Calculated properties

| Formula | Space group | Theory | Volume at 300 K with vibrations by r2SCAN [Å³ per atom] |
|---|---|---|---|
| SrV2O5 | Pmmn | r²SCAN, at 300 K with vibrations | 13.46 |
| AlVO4 | #2 | r²SCAN, at 300 K with vibrations | 11.89 |
| ScAlB3 | #166 | r²SCAN, at 300 K with vibrations | 10.37 |
| chalcopyrite CuGaTe2 | - | r²SCAN, at 300 K with vibrations | 27.61 |